Calculated properties

r²SCAN+rVV10//rev-vdW-DF2 gives the reaction Ni(tmeda)Cl* → Ni(tmeda)* + Cl* on Ni/Si-terminated NiSi(010) (axes b < a < c) (tmeda: tetramethylethylenediamine) (remark: the same calculation in rev-vdW-DF2 missed its lab check; only an estimate, as no saddle converged) an E_TS − E_IS, with the adsorbed reactant as initial state of 0.31 eV. one-shot HSE06 on r²SCAN+rVV10 orbitals and geometries predicts that an isolated slab with 6 metal-atom layers built from bulk ferroelectric Pca21 ZrO2 in the (001) orientation (polar along c, 1×2 lateral cell, O²⁻ excess on the positive face and equal deficit on the negative face, each 1 per 53 Å²) (remark: not checked against measurements; it may have no barrier to the lower form; only metastable) has a surface energy γ (mean of both faces) of 1.71 J m⁻² and an energy measured from that of the bulk P21/c monoclinic structure of 537.1 meV per cation. r2SCAN predicts that an O atom (bonded to 2 In and 1 Ga; 2.90 Å from the defect) at an O vacancy holding two H (charge +2; as one H on metal and a hydroxyl; the missing O was bonded to 1 In and 2 Ga; nearest metals Ga at 1.8 Å, Ga at 1.9 Å, In at 2.5 Å, Ga at 3.2 Å and Ga at 3.6 Å) in amorphous In-Ga oxide (In:Ga = 1:5) (remark: such values missed their lab check; a learned potential made the glass; the sign means little, as η is near 1) has a ¹⁷O quadrupolar coupling constant C_Q of 4.82 MHz and an EFG asymmetry parameter η of 0.92. r²SCAN+rVV10 gives perovskite CaTiO3 with 2 Nd for Ca and 1 Ca vacancy in 8 formula units (lowest arrangement found, stress-free, space group Pmm2, pseudocubic axes a ≤ b ≤ c) (remark: not checked against measurements; the perovskite cell's tilts and polarity may come from its cation order; includes local shifts around the defects) a site-averaged Ti polar displacement δ_a of 0.000 Å, a mean polar off-centring of titanium along the b axis of 0.000 Å and a mean polar off-centring of titanium along the c axis of 0.135 Å. LAK on r²SCAN geometries gives an In atom (bonded to 5 O; 3.93 Å from the defect) at interstitial H (charge +1; as a hydroxyl; nearest metals Zn at 2.4 Å, In at 2.7 Å, In at 2.8 Å, In at 3.0 Å and In at 3.5 Å) in indium zinc oxide (amorphous, 5 In per 1 Zn) (remark: such values missed their lab check, which had only other elements; a learned potential made the glass) an indium-115 quadrupolar coupling C_Q of 247 MHz. rev-vdW-DF2 predicts that the band of the antisymmetric N-C stretch of CH3 bonded to N (the higher in wavenumber of 2 such; one mode per cell) at the reacting site after the step O-H* + SiMe2(NMe2)2 → O-SiMe(NMe2)2* + CH4 on hydroxylated α-cristobalite SiO2(101) (single silanols, 4.9 OH/nm²) (cell area 1.6 nm²) (remark: not checked against measurements; the product may have lower forms) has an IR intensity per cell with the field normal to the surface of 15 km/mol. PBE0-D3(BJ)//ωB97X-D3(BJ) predicts that the product complex (PC) for the abstraction SiH3N(CH3)2(g) + O(g) → SiH3N(CH2)(CH3)(g) + OH(g) (in the S = 1 spin state) (remark: not checked against measurements) has a relative enthalpy at 298 K (vs. separated reactants) of -75.0 kJ/mol. HSE06 on r²SCAN geometries gives a Zn atom (bonded to 4 O; 2.96 Å from the defect) at an O vacancy holding one H (charge -1; as H on metal; the missing O was bonded to 1 In, 1 Ga and 1 Zn; nearest metals Ga at 1.5 Å, Zn at 1.7 Å, In at 2.3 Å, Zn at 3.0 Å and Zn at 3.3 Å) in amorphous InGaZnO4 with a low mass density of 5.24 g cm⁻³ (remark: such values missed their lab check; a learned potential made the glass; it may ionize in a larger cell; metals trap two of the electrons, and in HSE06 such forms are almost never as stable as charge +1) a zinc-67 quadrupolar coupling C_Q of -16.5 MHz.